First-principles data

Cd3ZnS4 (space group Pm), neutral Cd vacancy (site 2 of 6), 32-atom cell by GGA-PBEsol -> computed max. energy gap near E_F 1.246 eV, computed occupied-unoccupied gap 0.000 eV
Ru6Pt (space group C2/m), neutral C interstitial, 35-atom cell, Ru-rich by r2SCAN+SOC (remark: doubtful: it includes the strain energy of another functional's geometry) -> ΔE_f 0.33 eV
PdAu3Cu2In3 (space group P-62m) by PET-MAD-S 1.6 (machine-learned potential) (remark: without LO-TO splitting) -> top zone-centre optical mode 194 cm-1
hP12-B2W, Y_W, doped with 25% yttrium by GGA-PBEsol -> DOS within ~0.4 eV of E_F 0.263 states/eV per atom
monoclinic Cd5STe4 (space group Cm), In_Cd (site 1 of 5), substituted fraction x = 1/15 by GGA-PBEsol (remark: doubtful: the moment doesn't fit the electron count, so bands are partly filled on this k-mesh) -> net spin magnetisation per cell 0.553 Bohr magnetons, maximum spin magnetic moment on a single atom 0.046 Bohr magnetons
SrYZn2Ga2 (space group C2/m) by BEEF-vdW -> DOS within ~0.4 eV of E_F 0.398 states/eV per atom
monoclinic S10TaZr4 (space group C2/m), nanosheet, layer count 2 by HSE06+D3(BJ) -> work function 5.30 eV
tetragonal CoGaTi2(110) surface (space group P4/mmm), 5.9 Å thick film by v2-sregTM -> DOS within ~0.2 eV of E_F 0.816 states/eV per atom
triclinic Cu7Pt3 (space group P-1), neutral V_Cu (site 1 of 4), 30-atom cell, Pt-rich growth conditions by GGA-PBEsol -> ΔE_f 1.33 eV
orthorhombic AlBP2(100) surface (space group Pmn21), 12.1 Å thick film by MACE-MPA-0 (machine-learned potential) -> surface energy per unit area 0.40 J/m^2
rhombohedral GaNTi6(11-20) surface (space group R-3), 11.5 Å thick film by r²SCAN -> computed VBM–CBM gap 0.00 eV
trigonal Cl6CsInV(11-20) surface (space group P312), 9.8 Å thick film by HISS (remark: not the ground state; doubtful: the result may owe much to the strain of another method's geometry) -> electron affinity (EA) 5.76 eV